Task: estimate the r²SCAN molecular dynamics result for the recoil ejection of SiBr from the surface of Br-terminated Si(100)-(2×1) (one Br per dimer atom) (1.18 nm² cell, 0 K, one simulation of a 17.36 eV kick along the outward normal to the whole SiBr unit, which is anchored by 3 Si-Si bonds and whose Si sits 2.10 Å below the top atom).
Answer: rise of the SiBr (at 9.39 fs) 0.52 Å, rise of the SiBr (at 19.23 fs) 1.03 Å, rise of the SiBr (at 29.38 fs) 1.52 Å, rise of the SiBr (at 39.95 fs) 2.00 Å, rise of the SiBr (at 52.88 fs) 2.56 Å and rise of the SiBr (at 64.61 fs) 3.04 Å